According to DD-RSH-CAM, K on Sn's site in Zn2SnO4 (space group P4122) (remark: this charge state isn't settled) has a closest potassium–oxygen distance, charge state +3 of 2.41 angstrom, a Δr(K) from the lattice site, q = +3 of 2.03 angstrom, a closest potassium–oxygen distance, charge state +2 of 2.47 angstrom, a Δr(K) from the lattice site, q = +2 of 1.81 angstrom, a closest potassium–oxygen distance, charge state +1 of 2.43 angstrom and a Δr(K) from the lattice site, q = +1 of 1.66 angstrom.